Within PBEsol, ordered Si0.75Ge0.25C [Cm] (Cm ordering, 38% unlike pairs) is found to have a heat of formation of -0.11 eV/atom.